Simulation summary

Crystal  Space group  Functional  Wavelength of the reflectance dip [nm]  Reflectivity at the dip [%]
Sc6MgIn  P4/mmm, No. 123  r2SCAN meta-GGA  480  39